First-principles data

Formula  Symmetry  System  Theory  Remark  E_form [eV]
Cd2HgSeTe2  P3m1, trigonal  Hg_Cd^0 center (next to 3 Se and 1 Te), 36-site supercell, all Δμ = 0 relative to the elemental phases  PBEsol  -  0.65
Rh5In7  I4mm, tetragonal  V_Rh^0 center (10-fold site), Rh-rich environment, 36 atoms per supercell  PBEsol  -  0.98
InGa7As2Sb6  P1, triclinic  V_As^0 center (next to 2 Ga and 2 In), 32-site supercell, all Δμ = 0 relative to the elemental phases  r²SCAN  -  2.72
Ti4AuC2As  P-6m2, hexagonal  As_Au^0 center, 32-site supercell, all Δμ = 0 relative to the elemental phases  PBEsol  -  -0.70
MnRh5Cu2  I4/mmm, tetragonal  Rh_Mn^0 center, 32-site supercell, all Δμ = 0 relative to the elemental phases  AM05  doubtful: it includes the strain energy of another functional's geometry  0.29
Fe6BSi2  P31m, trigonal  V_Fe^0 center (13-fold site), 27-site supercell, all Δμ = 0 relative to the elemental phases  HSE06  doubtful: it includes the strain energy of another functional's geometry  1.20
rutile-type zirconium oxide  -  O_i^0 center, Zr-rich environment, 24 atoms per supercell  PBEsol  -  6.25
Al7P6As  R3m, rhombohedral  V_P^0 center (site 5 of 6), 56-site supercell, all Δμ = 0 relative to the elemental phases  HSE06  doubtful: it includes the strain energy of another functional's geometry  4.46
YScZn6  P4/mmm, tetragonal  V_Zn^0 center (next to 2 Sc, 4 Y and 8 Zn), 32-site supercell, all Δμ = 0 relative to the elemental phases  r²SCAN  -  1.79
MgHfRh4Zn2  P4/mmm, tetragonal  Rh_Mg^0 center, 32-site supercell, all Δμ = 0 relative to the elemental phases  LDA  doubtful: it includes the strain energy of another functional's geometry  1.92
vacancy-ordered double perovskite cesium hexachlorozirconate  -  Zr_i^0 center, 36-site supercell, all Δμ = 0 relative to the elemental phases  LAK  doubtful: it includes the strain energy of another functional's geometry  1.96
CuCrGeS4  C2/m, monoclinic  V_Ge^0 center, 28-site supercell, all Δμ = 0 relative to the elemental phases  PBEsol  doubtful: it relaxed to a cell whose proportions differ from the given one's by over 8%  2.86